DFT results

Na2CoGaO4 (space group C2/m), +2.4% uniaxial strain along [010] / DFT-PBEsol (remark: without LO-TO splitting) / highest optical phonon frequency at Γ: 557 cm^-1
PbGe3 (space group P3m1, #156), constrained to the SnGe3 lattice / DFT-r2SCAN / electronic density of states near the Fermi level (within about 0.2 eV): 0.125 states/eV per atom
WMo2C3 (space group P-6m2, #187), uniaxial [1-100] strain of +2% / DFT-r2SCAN / a: 2.956 angstrom / lattice constant c: 8.461 angstrom / volumetric mass density: 10.82 g/cc / nearest-neighbor distance averaged over all atoms: 2.199 angstrom / shortest C–X distance (X in the first shell): 2.198 angstrom / longest C bond length in the first coordination shell: 2.218 angstrom
MgZnHf2O6 (space group R3, #146) / mBJ / theoretical band-gap energy: 6.1 eV